Within DFT (r2SCAN), V_Ca⁰ in Ca₂IrSn₂ (#12) (at the Ca-rich extreme) is found to have a defect formation enthalpy ΔHf of 3.0 eV.
Within r2SCAN+rVV10, V_Cu⁰ in LaCuTeS (#14) (at the Cu-rich extreme) is found to have a defect formation enthalpy ΔHf of 0.3 eV.
V_O⁰ in SrCa₂O₃ (#164) (at the O-rich extreme) was studied in DFT (r2SCAN), where its defect formation enthalpy ΔHf equals 7.2 eV.
V_Al⁰ in defect chalcopyrite ZnAl₂Te₄ (at the Al-rich extreme) was studied in r2SCAN+rVV10, where its defect formation enthalpy ΔHf equals 2.8 eV.
Within r2SCAN+rVV10, V_Ga⁰ in CuCd₂GaSe₄ (#121) (at the Ga-rich extreme) is found to have a defect formation enthalpy ΔHf of 3.4 eV.
Within DFT (r2SCAN), a neutral S vacancy in KIrS2 (R-3m) (S-rich) is found to have a defect formation enthalpy ΔHf of 3.2 eV.
Within DFT (r2SCAN), a neutral N vacancy in TaWN (P4/nmm) (N-rich) is found to have a defect formation enthalpy ΔHf of 3.2 eV.
Within DFT (r2SCAN), V_Y⁰ in Y₄AgS₂ (#166) (at the Y-rich extreme) is found to have a defect formation enthalpy ΔHf of 1.8 eV.
V_Cu⁰ in Cu₃AsSe₃S (#8) (at the Cu-rich extreme) was studied in DFT (r2SCAN), where its defect formation enthalpy ΔHf equals 0.5 eV.
Within r2SCAN+rVV10, a neutral S vacancy in rhombohedral ZnIn2S4 (R3m) (S-rich) is found to have a defect formation enthalpy ΔHf of 1.7 eV.
V_C⁰ in Hf₃Al₃C₅ (#194) (at the C-rich extreme) was studied in DFT (r2SCAN), where its defect formation enthalpy ΔHf equals 2.5 eV.
V_V⁰ in Mg₂VO₃ (#164) (at the V-rich extreme) was studied in r2SCAN+U, where its defect formation enthalpy ΔHf equals 1.2 eV.